We ran r2SCAN+rVV10 on wurtzite-type AlN with scandium substituted on 20.8% of the cation sites (0 GPa, Al<sub>38</sub>Sc<sub>10</sub>N<sub>48</sub> quasirandom supercell, single configuration) and found that its static dielectric tensor component ε<sub>11</sub> = ε<sub>22</sub> at constant strain (3 ∥ c) is 8.83 and its ε<sub>33</sub>^S (static) is 11.34.